Computed values

Crystal; Case; Method; Remark; Log10 of the rate of crossing the barrier in s⁻¹ (from the gas at 1 Torr, per free site, 25 °C); Log10 of the rate of crossing the barrier in s⁻¹ (from the gas at 1 Torr, per free site, 250 °C); Log10 of the rate of crossing the barrier in s⁻¹ (from the gas at 1 Torr, per free site, 600 °C)
α-cristobalite SiO2(101) surface with 4.9 single silanols/nm²; "etch step (*NH)2(*O)SiF + H(g) → (*NH)2SiHF + *O• (H• breaking the Si-O back bond, from the Si side; NH in place of two of the site's O neighbours), 1.63 nm² cell"; transition-state theory on r2SCAN+rVV10; "this method missed its lab check on barriers; a lower path may exist; semilocal DFT tends to lower or remove radicals' barriers; the saddle may be that of another motion"; -32.0; -16.1; -7.7